rev-vdW-DF2//r2SCAN+rVV10 run on amorphous MoO3 with 4.1 × 10¹⁴ OH/cm² (model of Mo native oxide), reaction O-H* + Hf(NMe2)4 → O-Hf(NMe2)3* + HNMe2 (Hf(NMe2)4 = tetrakis(dimethylamido)hafnium) at a full inhibitor layer of aniline (bound by aniline + OH* → C6H6N* + H2O; 2.7 per nm²), less one molecule per cell,, cell footprint 1.46 nm² (remark: not checked against measurements; one patch of a glass that a learned potential made) finished: reaction energy to the adsorbed products, relative to the separated reactants = -2.67 eV, overall energy change of reaction from isolated reactants to isolated products = -1.80 eV
RPBE on r2SCAN geometries run on copper dialuminide (CuAl2) in I4/mcm, no. 140, Mg diffusion by exchange with a vacancy, Al-substitutional, in a pair with V_Al, rich limits at Δμ_i = 0 or zero vacancy formation energy, whichever is reached first, without other compounds (remark: the same calculation in r2SCAN missed its lab check; an upper bound; diffusion in real samples may be far faster) finished: E_a for diffusion, equilibrium c_v, Cu-rich = 1.55 eV, E_a for diffusion, equilibrium c_v, Al-rich = 1.77 eV
ωB97M-V/SMD//B3LYP-D4 with no outer waters run on aqueous conversion of [WO2(C2H4NO2)(C2H5NO2)(OH)] (distorted octahedral, singlet, ligand bound by 1 amine N and 2 carboxyl O, protonated at amine N) to [WO2(C2H4NO2)(C2H5NO2)(OH)(H2O)] (octahedral, singlet, ligand bound by 2 carboxyl O, protonated at amine N), balanced by liquid water; ligand, in any protonation state: glycinate (remark: not checked against measurements) finished: standard Gibbs energy difference (products − reactants) at 25 °C = 36.1 kJ mol⁻¹
LAK + Landauer transport run on TiC(001)/Rh(111) (rock-salt/fcc) heterostructure, lower crystal first, 10:15 ratio of surface cells, max. strain 1%, 4° between close-packed directions of adjacent crystals (remark: the same calculation in r2SCAN missed its lab check on sharp joins of pure metals; an idealized interface) finished: specific resistance (resistance × area) = 3.42 fΩ m², ⟨R⟩ for electrons incident from the bottom TiC = 38.4 %, mean reflection coefficient for electrons arriving from the top Rh layer = 91.5 %, Landauer conductance divided by cross-sectional area = 0.1901 ×10¹⁵ S/m²
ωB97M-V//ωB97X-D3(BJ) run on F⁻ + FCO dissociation channel of isolated COF2⁻ (remark: not checked against measurements) finished: fragmentation energy at 0 K = 1.92 eV
r2SCAN+rVV10//rev-vdW-DF2 run on H elimination from adsorbed cyclo[CCHCHCHCH] to adsorbed cyclo[CCCHCHCH] plus adsorbed H on the Al-terminated Al3Ti(110) surface (remark: not checked against measurements) finished: reaction energy for separately adsorbed reactants and products = -0.17 eV
DFT-r2SCAN run on iridium (Ir) in Fm-3m, no. 225, Zn solute atom at an Ir lattice site, coherent TB on (111), finished: net atomic charge of Zn from Bader analysis, site nearest the fault plane = 0.69 e, d_NN(Zn), site closest to fault plane = 2.723 Å, Bader charge on Zn in the bulk-like region far from the fault = 0.70 e, shortest bond length of Zn in the bulk-like region away from the fault = 2.716 Å, relaxation volume at a bulk-like site far from the fault plane = -0.6 Å³
ωB97X-D3(BJ) run on gas-phase reaction SiCl3(CH2CH2CH3) + cyclo[OSiH2OSiH2OSiH2] → SiCl2(CH2CH2CH3)(OSiH2OSiH2OSiH2Cl), second reactant: a molecular model of a siloxane ring of three Si; surface modeled: silica finished: Si–Cl distance in the product (broken bond) = 3.88 Å, BO_Mayer(Si–Cl) of the broken bond in the product = 0.00, Si-O distance in the product (new bond) = 1.62 Å, Mayer bond order (MBO) of the newly formed Si–O bond in the product = 1.19, Si-Cl distance in the product (new bond) = 2.05 Å, Mayer bond order (MBO) of the newly formed Si–Cl bond in the product = 1.13
r2SCAN+rVV10 run on bare RuAl(110), surface Ru atom (bonded to 6 Al and 4 Ru, and to Ta and Cl of the adsorbate; 0.1 Å above the adsorbate-free surface's top heavy atom; one of 2 alike) beside reacted TaCl5 (split into Cl4Ta (on Al and Ru) and Cl (on Al and Ru)), coverage 1.00 per nm² (remark: other products may be lower) finished: shortest Ru–Al bond length = 2.59 Å, maximum bond distance r_max(Ru–Al) = 2.69 Å, minimum Ru–Ru bond length = 2.81 Å, longest Ru–Ru bond length = 3.07 Å, substrate–adsorbate bond distance d(Ru–Ta) = 2.49 Å, substrate–adsorbate bond distance d(Ru–Cl) = 2.50 Å
rev-vdW-DF2 run on Al(CH3)F2* → Al(CH3)F* + F* on W(110) (remark: this method puts whole depositions too far uphill) finished: reaction energy for separately adsorbed reactants and products = 0.52 eV
PW6B95-D3(BJ)//ωB97X-D3(BJ) run on gas-phase reaction Si(CH3)3(OCH3) + Si(NH2)4 → Si(CH3)3(NHSi(NH2)3) + CH3OH, second reactant: a molecular model of an amino group; surface modeled: silicon nitride (remark: not checked against measurements) finished: ΔH_r(T = 298 K) = 34.9 kJ mol⁻¹
RPBE//r2SCAN+rVV10 run on Si(001)-(2×1) with spectator H adatoms and a single As atom buried directly below the reaction site, reaction Si2H6(g) → SiH3* + SiH3* (dissociative adsorption) at the two atoms of one dimer (bare Si and bare Si), cell cross-section 2.36 nm² parallel to the surface (remark: r2SCAN+rVV10 missed its lab check on barriers; a lower path may exist) finished: energy barrier measured from the adsorbed state = 1.02 eV, TS energy vs. separated reactants = 1.38 eV, ΔE‡_rev = 2.43 eV, max(E_j − E_i) over all states i and later states j of the reaction path = 1.38 eV
DFT-PBEsol run on rhodium diselenide (RhSe2) in Pnma, no. 62, structure optimized with r2SCAN, axes chosen so that a > c > b (remark: it has a gap, or nearly one, in some functional, so may be no metal) finished: Fermi velocity averaged over the Fermi surface = 2.23 ×10⁵ m/s
harmonic transition-state theory on rev-vdW-DF2 run on step in which adsorbed CH3OH and adsorbed Cl react to give adsorbed CH3O and adsorbed HCl on Rh(111) (remark: this method missed its lab check on barriers; only an estimate, as no saddle converged) finished: log₁₀(k_1/s⁻¹), forward step, per site with θ = 1 for each adsorbed reactant, T = 200 °C = -1.6, log₁₀(k_1/s⁻¹), forward step, per site with θ = 1 for each adsorbed reactant, T = 300 °C = 1.0, log₁₀(k_1/s⁻¹), forward step, per site with θ = 1 for each adsorbed reactant, T = 400 °C = 2.8, log₁₀(k_−1/s⁻¹), reverse step, per site with θ = 1 for each reacting adsorbate, T = 300 °C = 10.4
r2SCAN-D4//ωB97X-D3(BJ) run on gaseous Zr(CH2SiMe3)Cl3, name: trichloro(trimethylsilylmethyl)zirconium (remark: not checked against measurements) finished: VIE = 9.25 eV, adiabatic ionization energy (rearranged cation) = 8.65 eV, E(neutral) − E(anion) with both at the neutral equilibrium geometry = 0.56 eV, adiabatic electron affinity (EA_a) = 1.19 eV, anion vertical detachment energy = 1.75 eV
r2SCAN+rVV10 on rescaled PBEsol geometries run on molybdenum (Mo) in Im-3m, no. 229, step running along the [1-10] direction on the (110) facet, no reconstruction, monolayer-high, from the (7 7 -2) vicinal surface with 10.9 Å wide terraces (remark: such dipoles came out smaller than the few measured ones) finished: electric dipole moment of one repeat length of step (positive for work function change ΔΦ < 0) = 0.385 D
ωB97X-D3(BJ) run on gaseous ClO3F⁺, doublet, cation of: fluorotrioxochlorine finished: largest O–Cl–O bond angle = 123 °
ωB97M-V run on gas-phase reaction BHBr2 → BBr + HBr finished: modulus of the imaginary harmonic frequency of the transition structure = 584 cm⁻¹, breaking B-H bond distance at the TS = 1.429 Å, breaking B-Br bond distance at the TS = 2.849 Å, forming Br-H bond distance at the TS = 1.646 Å
PBEsol + Landauer transport run on fcc Ir(111) / Ti-terminated C49 TiSi2(010) junction, lower crystal first, 12:6 ratio of surface cells, max. strain 2.1%, 14° between close-packed directions of adjacent crystals (remark: the same calculation in r2SCAN missed its lab check on sharp joins of pure metals; an idealized interface; may not be converged) finished: specific resistance (resistance × area) = 6.96 fΩ m², 1 − T̄ for electrons incident from the lower Ir (T̄ = mean transmission probability) = 94.5 %, mean reflection probability, electrons incident from upper TiSi2 = 53.2 %, Landauer conductance divided by cross-sectional area = 0.1061 ×10¹⁵ S/m²
r2SCAN+rVV10 run on Cl-covered Si(001)-2×1, reaction GeH2(g) + Cl* → GeH2Cl* (insertion in a surface bond) at a surface Ge atom next to Si, cell cross-section 2.36 nm² parallel to the surface finished: R(Ge-Ge) in the transition-state geometry, new bond = 2.89 Å, d(Ge–Cl) at the TS (bond formed) = 2.48 Å, TS bond length of the Ge–Cl bond that is cleaved = 2.32 Å, lower bound on the magnitude of the imaginary frequency at the transition state = 67 cm⁻¹
HSE06-D3//r2SCAN+rVV10 run on acetylacetone (enol) adsorbed on amorphous HfO2 with 6.7 OH per nm², coverage 0.84 per nm², intact (remark: not checked against measurements; one small patch, and a learned potential made the glass) finished: E_ads (negative for stable adsorption) = -1.46 eV
transition-state theory on PBEsol with r2SCAN+rVV10's prefactor run on single copper adatom on Ta(110) whose surface layer is a quarter Sn (remark: not checked against measurements; the added element's arrangement is assumed) finished: k_hop per path along the easiest direction (T = 25 °C) = 0.22 s⁻¹, k_hop per path along the easiest direction (T = 100 °C) = 88 s⁻¹, k_hop per path along the easiest direction (T = 250 °C) = 82000 s⁻¹, k_hop per path along the easiest direction (T = 400 °C) = 3.7e+06 s⁻¹
B2GP-PLYP-D3(BJ)//ωB97X-D3(BJ) run on gas-phase ion-pair formation e⁻ + SnMe3(SiCl3) → SnMe2(SiCl3)⁺ + CH3⁻ + e⁻ (remark: not checked against measurements) finished: 0 K thermochemical threshold energy = 9.67 eV
DD-PBE0 run on self-trapped holes (a peroxide at charge +2) in amorphous In-Ga-Zn oxide (In:Ga:Zn = 1:3:2), on atoms within a few Å of an O site at the top of the valence band, originally bonded to Zn at 1.93 Å, Zn at 2.07 Å, In at 2.09 Å, Zn at 2.14 Å, Fermi level at the conduction band minimum, against the perfect film (remark: a learned potential made the glass; not checked against measurements, and a related check on crystals missed; a single hole may be bound too weakly; one site in one model) finished: E_f (q = +1) = 3.11 eV